Computed values

Q: What does r²SCAN+rVV10 give for a Cl atom (bonded to 2 Zr of the surface) of reacted SiMe2Cl2 (split into C2H6ClSi (on O and Zr) and Cl (on Zr)) on ZrO2(-111) (monoclinic, clean surface) (0.75 nm⁻² coverage) (remark: other products may be lower)?
A: The shortest adsorbate–surface Cl–Zr distance is 2.64 angstrom, the maximum Cl–Zr bond distance to the substrate is 2.96 angstrom and the height above the topmost non-hydrogen atom of the adsorbate-free surface is 0.9 angstrom.